First-principles data

| formula | symmetry | theory | formation enthalpy [eV atom⁻¹] |
|---|---|---|---|
| Sc<sub>2</sub>Cu<sub>2</sub>GeSn | P3m1 | HSE06 | -0.66 |
| ZnIn<sub>4</sub>N<sub>4</sub>S | R3m | r²SCAN+rVV10 | -0.29 |